First-principles data

monoclinic Mg5 Zn3 (space group C2/m, #12), point defect Ga_Zn (next to 8 Mg and 4 Zn), 1 in every 12 substituted by TM (remark: doubtful: it includes the strain energy of another functional's geometry) → ΔE_sub -0.18 eV
InGa3As2Sb2 (space group C2), Cd substituting for Ga (site 2 of 2), 1 in 12 by SCAN+rVV10 (remark: doubtful: it includes the strain energy of another functional's geometry) → ΔE_sub 0.69 eV